surface-fluorinated bixbyite Y2O3(111) (F coverage: 3.1 atoms/nm²), ligand transfer F* + SiHCl(CH3)2 → Cl* + SiHF(CH3)2, which hands Cl to a top Y atom (originally bonded to 3 O and 3 F), 1.94 nm² surface cell
functional: r2SCAN+rVV10
Bader charge of the reacting Y atom at the transition state: 2.24 e
Bader charge of the reacting F atom at the transition state: -0.90 e
Bader charge of the reacting Si atom at the transition state: 2.92 e
Bader charge of the reacting Cl atom at the transition state: -0.76 e